Computed values

Formula  Space group  Case  Theory  Remark  Solution energy without ZPE correction [eV]  Zero-point-corrected dissolution energy (zero-point term from r²SCAN) [eV]
Al₂Cu  I4/mcm, no. 140  phosphorus trapped by the aluminum vacancy, P neighboring 2 Cu and 4 Al, vacancy creation included, reference states: P2(g) for added P, elemental aluminum for removed Al  r²SCAN+rVV10 on rescaled r²SCAN geometries  not checked against measurements  -0.56  -0.54